Simulation summary

Compound	Case	Functional	Remark	Energy of mixing from SrFI and BaFI as such sheets [meV/atom]
BaSr3F4I4	isolated sheet	r2SCAN	doubtful: the cell and its end members may not have kept one structure	9.328